First-principles data

DFT (PBEsol) predicts that V_{F} (q = 0) in tavorite-type LiCoSO₄F (32-atom cell, μ_i = μ_i(pure element)) has a formation energy of 4.51 eV. MACE-MPA-0 (machine-learned potential) predicts that V_{Ba} (q = 0) in barium cuprate (BaCuO₂) (#152) (36-atom cell, μ_i = μ_i(pure element)) has a formation energy of 5.68 eV. MACE-MPA-0 (machine-learned potential) gives V_{In} (q = 0) (site 2 of 3) in ScIn₆AlN₈ (#12) (32-atom cell, μ_i = μ_i(pure element)) a formation energy of 1.58 eV. optPBE-vdW gives V_{O} (q = 0) (site 2 of 3) in Sr₂HfSnO₆ (#14) (40-atom cell, μ_i = μ_i(pure element)) (remark: doubtful: it includes the strain energy of another functional's geometry) a formation energy of 4.96 eV. hybrid DFT (HSE06) predicts that Nb_{Mo} (q = 0) (site 3 of 3) in TaNbMo₆ (#123) (32-atom cell, μ_i = μ_i(pure element)) (remark: doubtful: it includes the strain energy of another functional's geometry) has a formation energy of 0.00 eV. PET-MAD-S 1.6 (machine-learned potential) predicts that V_{Hf} (q = 0) (site 1 of 3) in Hf₆C₅ (#166) (in the carbon-rich limit, using a cell of 33 atoms) has a formation energy of 1.95 eV. rVV10 gives a neutral S vacancy (6-fold site) in Pb4S3Te (Cm) (32-atom cell, from the pure elements) a formation energy of 2.52 eV. DFT-LDA predicts that Hᵢ (q = 0) in CaBi₂O₆ (#136) (36-atom cell, μ_i = μ_i(pure element)) (remark: doubtful: it includes the strain energy of another functional's geometry) has a formation energy of -2.22 eV. DFT (PBEsol) gives a neutral N vacancy (next to 1 B) in Al3BN2P2 (P3m1) (32-atom cell, from the pure elements) a formation energy of 4.39 eV. PET-OMAD-S (machine-learned potential) predicts that Au_{Al} (q = 0) (site 2 of 3) in Sr₂MgAu₃Al₄ (#115) (30-atom cell, μ_i = μ_i(pure element)) has a formation energy of 0.62 eV. r2SCAN+SOC predicts that V_{Ru} (q = 0) (site 1 of 3) in Ru₃IrCu₂Al₆ (#99) (48-atom cell, μ_i = μ_i(pure element)) (remark: doubtful: it includes the strain energy of another functional's geometry) has a formation energy of 1.50 eV. TPSS predicts that a neutral C vacancy (site 2 of 2) in TiMoC (R3m) (24-atom cell, from the pure elements) (remark: doubtful: it includes the strain energy of another functional's geometry) has a formation energy of 1.92 eV. r2SCAN+D3(BJ)-ATM gives V_{In} (q = 0) (site 2 of 2) in Sc₃In₃Ga₂N₈ (#10) (32-atom cell, μ_i = μ_i(pure element)) a formation energy of 4.22 eV. DFT (r2SCAN) predicts that a neutral Sb vacancy in MnSnSb2O8 (Cmmm) (24-atom cell, from the pure elements) (remark: not the ground state; doubtful) has a formation energy of 6.55 eV. DFT-LDA gives V_{Pb} (q = 0) (site 2 of 7) in Pb₇S₅SeTe (#44) (28-atom cell, μ_i = μ_i(pure element)) a formation energy of 2.14 eV. DFT (r2SCAN) gives V_{Si} (q = 0) (next to 3 Ge, 2 Si and 5 W) in W₃MoGe₂Si₆ (#12) (36-atom cell, μ_i = μ_i(pure element)) a formation energy of 2.17 eV. hybrid DFT (HSE06) gives a neutral C interstitial in PdPtSn (P31m) (27-atom cell, from the pure elements) (remark: doubtful: it includes the strain energy of another functional's geometry) a formation energy of 3.80 eV. DFT-LDA gives V_{Cd} (q = 0) (site 5 of 7) in Cd₇Se₆Te (#160) (42-atom cell, μ_i = μ_i(pure element)) a formation energy of 3.18 eV. hybrid DFT (HSE06) predicts that Yᵢ (q = 0) in YW₄O₁₂ (#139) (34-atom cell, μ_i = μ_i(pure element)) (remark: doubtful: it includes the strain energy of another functional's geometry) has a formation energy of -3.33 eV. MS-PBEl predicts that a neutral Te vacancy (site 2 of 4) in HfZr2NbTe8 (P-1) (24-atom cell, from the pure elements) (remark: doubtful: it includes the strain energy of another functional's geometry) has a formation energy of 2.26 eV. MACE-MPA-0 (machine-learned potential) predicts that As_{In} (q = 0) in InGa₂As₃ (#25) (24-atom cell, μ_i = μ_i(pure element)) has a formation energy of 1.32 eV. DFT (PBEsol) gives V_{Te} (q = 0) (site 1 of 3) in Cd₈Se₃Te₅ (#8) (32-atom cell, μ_i = μ_i(pure element)) a formation energy of 2.28 eV. hybrid DFT (HSE06) gives Asᵢ (q = 0) in In₂Ga₂AsSb₃ (#6) (32-atom cell, μ_i = μ_i(pure element)) (remark: doubtful: it includes the strain energy of another functional's geometry) a formation energy of 1.48 eV. DFT (PBEsol) gives S_{Sn} (q = 0) in CdSnS₂ (#123) (32-atom cell, μ_i = μ_i(pure element)) (remark: doubtful: it includes the strain energy of another functional's geometry) a formation energy of 2.04 eV. DFT-LDA gives V_{Sb} (q = 0) in InSbGeTe₄ (#160) (28-atom cell, μ_i = μ_i(pure element)) (remark: doubtful: it includes the strain energy of another functional's geometry) a formation energy of 2.01 eV. DFT (PBEsol) gives V_{Al} (q = 0) (site 1 of 3) in In₂GaAl₃P₆ (#6) (24-atom cell, μ_i = μ_i(pure element)) (remark: doubtful) a formation energy of 4.62 eV. hybrid DFT (HSE06) predicts that V_{S} (q = 0) in Pb₂Sn₂SSe₃ (#166) (32-atom cell, μ_i = μ_i(pure element)) (remark: doubtful: it includes the strain energy of another functional's geometry) has a formation energy of 2.24 eV. PET-OMat-S (machine-learned potential) predicts that Ga_{Sb} (q = 0) in Ga₄N₂PSb (#25) (32-atom cell, μ_i = μ_i(pure element)) has a formation energy of -1.20 eV. SOGGA predicts that V_{Zn} (q = 0) in Ir₂Zn₂B (#127) (40-atom cell, μ_i = μ_i(pure element)) (remark: doubtful: it includes the strain energy of another functional's geometry) has a formation energy of 1.62 eV. r2SCAN+rVV10 predicts that a neutral Ba-on-K antisite in K2BaMnV2O8 (P-3m1) (28-atom cell, from the pure elements) has a formation energy of -0.98 eV. DFT (r2SCAN) predicts that V_{Cd} (q = 0) (site 2 of 2) in MgCd₃Te₄ (#121) (32-atom cell, μ_i = μ_i(pure element)) (remark: doubtful) has a formation energy of 3.09 eV. SevenNet-l3i5 (machine-learned potential) predicts that V_{Ti} (q = 0) (site 2 of 2) in ZrTi₃O₈ (#115) (48-atom cell, μ_i = μ_i(pure element)) has a formation energy of 14.22 eV.